Within DFT (PBEsol), the (11-20) face of ScGaMgO4 (R3m, rhombohedral) (5.0 Å thick film) is found to have an ionization potential of 5.57 eV.
The (001) face of B20 RuSi (4.7 Å thick film) was studied in DFT (PBE), where its WF equals 4.63 eV.
An In substitutional on Al in PtCuAl4 (I422, tetragonal) (on 1 of 16 sublattice sites) was studied in DFT (PBEsol), where its DOS within ~0.4 eV of E_F equals 0.373 states/eV per atom.
Within DFT (PBEsol), LiNiCdIn (F-43m, cubic) is found to have a DOS within ~0.2 eV of E_F of 0.384 states/eV per atom and an average v_F of 8.654 10⁵ m/s.